First-principles data

corundum (aluminum(III) oxide), Ni interstitial defect, charge 0, atom: Al with 5 O at 1.77 to 2.05 Å and 1 Ni at 2.15 Å, 2.2 Å from the defect
functional: HSE06 ΔSCF on r2SCAN geometries
remark: such values missed their lab check, which had only other elements
change in aluminum 2p binding energy from its perfect-crystal value: -0.52 eV

gas-phase ion-pair formation e⁻ + GeCl3(NHtBu) → GeCl3⁻ + NHtBu⁺ (rearranged) + e⁻
functional: B2GP-PLYP-D3(BJ)//ωB97X-D3(BJ)
remark: not checked against measurements
thermodynamic threshold (T = 0 K): 4.57 eV